Simulation summary

Within HSE06 ΔSCF on r2SCAN geometries, a complex of substitutional silver on the cadmium site and a tellurium vacancy in CdTe (cadmium(II) telluride) (charge +1, atom: Cd with 3 Te at 2.76 to 2.77 Å, 3.5 Å from the defect) (remark: such values missed their lab check, which had only other elements) is found to have a ΔBE(Cd 3d) vs. defect-free bulk of 0.78 eV.